PBEsol predicts that a (100) film of BaPdGe3 (about 9 Å thick) has a lattice constant a of 4.533 Å, a lattice constant b of 10.27 Å, a mean distance to the nearest neighbour of 2.674 Å and a height between the outermost atoms of 6.951 Å. MACE-MPA-0 (machine-learned potential) gives rhombohedral ZnNiPdSr (11-20) (No. 160) (4.3 Å slab) a surface energy of 0.9 J/m². PBEsol+D3 predicts that a neutral Si vacancy in GeSiC2 (R3m) (28-atom cell) has a theoretical widest gap near the Fermi level of 0.412 eV and a theoretical gap between filled and empty levels of 0.090 eV. r²SCAN+D3(BJ) gives a neutral calcium interstitial (Ca_{i}) in monoclinic Y2CaSe4 (No. 10) (cell size N_atoms = 28) a largest spin moment on one atom of 0.000 μB. r2SCAN predicts that a neutral Si vacancy in Ta4CoSi (P4/mcc) (24-atom cell) has a mean outward shift of the defect site's first shell of neighbours of -0.030 Å and a largest shift of a host atom of 0.035 Å. HISS gives orthorhombic SnPdPtRh (No. 47) a density of states within about 0.4 eV of the Fermi level of 0.584 states/eV per atom. r²SCAN+SOC gives neutral aluminum on the ruthenium site (Al_{Ru}) (next to 6 Al, 6 Ru and 2 Ta) in triclinic Al4Ru5Ta (No. 2) (cell size N_atoms = 30) a density of states within about 0.4 eV of the Fermi level of 0.387 states/eV per atom. PET-OMAD-S (machine-learned potential) predicts that rhombohedral HgCd4S4Se (11-20) (No. 160) (8.3 Å slab) has a surface energy of 0.3 J/m².